First-principles data

formula & symmetry & system & theory & formation energy E_f [eV] \\
\hline
IrO₂ & P4₂/mnm, tetragonal & Va_Ir⁰, 24-atom cell, O-rich & PBEsol & 0.45 \\